First-principles data

| Crystal | Functional | Remark | Log10 of the forward rate constant in s⁻¹ (200 °C, per site at unit coverages) | Log10 of the forward rate constant in s⁻¹ (300 °C, per site at unit coverages) | Log10 of the forward rate constant in s⁻¹ (400 °C, per site at unit coverages) | Log10 of the backward rate constant in s⁻¹ (300 °C, per site at unit coverages) |
|---|---|---|---|---|---|---|
| CCCH2O* + O* → CCCHO* + OH* on Ir(100) | harmonic transition-state theory on rev-vdW-DF2 | this method missed its lab check on barriers | 1.2 | 3.3 | 4.7 | -0.1 |